Simulation summary

crystal, space group, method, result
α-silver aluminate, -, "an optimally tuned hybrid (PBE-based, with a spin-orbit correction)", "offset of the lowest direct gap above the band gap, calculated with the optimally tuned hybrid 1.31 eV"
MgAl2O4 spinel, Fd-3m, an optimally tuned hybrid (PBE-based), "offset of the lowest direct gap above the band gap, calculated with the optimally tuned hybrid 0.01 eV; optimally tuned αSR 36.1 %; second central moment of the Wannier function used in the tuning procedure 0.85 Å²"